Q: What does DFT (r2SCAN) give for La3CoAg2 (Cmmm)?
A: The bare conduction-electron plasma energy E$_p$ is 2.93 eV, the smallest principal value of unscreened ħω_p is 2.85 eV, the lowest-energy plasmon is 10.57 eV, the LSPR quality factor −ε′/ε″ (λ = 633 nm) is 0.34, the solar absorptance at zero transmittance is 37 % and the daylight transmittance of a 10 nm film is 26 %.

Q: What does DFT (r2SCAN) give for Sr$_2$Au$_7$Ga intermetallic (P-4m2)?
A: The bare conduction-electron plasma energy E$_p$ is 4.43 eV, the smallest principal value of unscreened ħω_p is 4.30 eV, the LSPR quality factor −ε′/ε″ (λ = 633 nm) is 0.96, the solar absorptance at zero transmittance is 34 %, the daylight transmittance of a 10 nm film is 44 % and the width of the energy range where the principal components of Re ε differ in sign is 0.00 eV.

Q: What does DFT (r2SCAN) give for Sc2Pt2Si3 (Cmcm)?
A: The bare conduction-electron plasma energy E$_p$ is 2.54 eV, the smallest principal value of unscreened ħω_p is 1.90 eV, the lowest-energy plasmon is 18.59 eV, the solar absorptance at zero transmittance is 50 %, the daylight transmittance of a 10 nm film is 24 % and the width of the energy range where the principal components of Re ε differ in sign is 0.00 eV.

Task: estimate the DFT (r2SCAN) result for Pt$_2$CuSn$_4$ intermetallic (R-3m).
Answer: bare conduction-electron plasma energy E$_p$ 5.91 eV, smallest principal value of unscreened ħω_p 4.58 eV, lowest-energy plasmon 14.60 eV, LSPR quality factor −ε′/ε″ (λ = 633 nm) 0.50, solar absorptance at zero transmittance 32 % and daylight transmittance of a 10 nm film 26 %

Q: What does DFT (r2SCAN) give for MgTi$_2$Mo intermetallic (P4/mmm)?
A: The bare conduction-electron plasma energy E$_p$ is 3.49 eV, the smallest principal value of unscreened ħω_p is 3.18 eV, the lowest-energy plasmon is 14.66 eV, the solar absorptance at zero transmittance is 43 %, the daylight transmittance of a 10 nm film is 20 % and the width of the energy range where the principal components of Re ε differ in sign is 0.00 eV.

Task: estimate the r2SCAN+rVV10 result for PdPtAuTe$_4$ (palladium platinum gold telluride) (Imma).
Answer: bare conduction-electron plasma energy E$_p$ 2.51 eV, smallest principal value of unscreened ħω_p 2.38 eV, lowest-energy plasmon 16.88 eV, solar absorptance at zero transmittance 47 %, daylight transmittance of a 10 nm film 29 % and width of the energy range where the principal components of Re ε differ in sign 0.00 eV

Task: estimate the DFT (r2SCAN) result for HfZrZn2Ga (Amm2).
Answer: bare conduction-electron plasma energy E$_p$ 3.42 eV, smallest principal value of unscreened ħω_p 3.12 eV, lowest-energy plasmon 16.04 eV, solar absorptance at zero transmittance 45 %, daylight transmittance of a 10 nm film 25 % and width of the energy range where the principal components of Re ε differ in sign 0.00 eV

Task: estimate the DFT (r2SCAN) result for CaScGa$_2$Al$_2$ intermetallic (P-3m1).
Answer: bare conduction-electron plasma energy E$_p$ 4.21 eV, smallest principal value of unscreened ħω_p 4.15 eV, lowest-energy plasmon 13.95 eV, LSPR quality factor −ε′/ε″ (λ = 633 nm) 0.03, solar absorptance at zero transmittance 41 % and daylight transmittance of a 10 nm film 26 %